SbTe (P63/mmc, hexagonal) by MS2 → mean Fermi velocity 5.282 10⁵ m/s
TlPb2 (P6/mmm) by vdW-DF-cx (remark: doubtful) → mean Fermi velocity 10.06 10⁵ m/s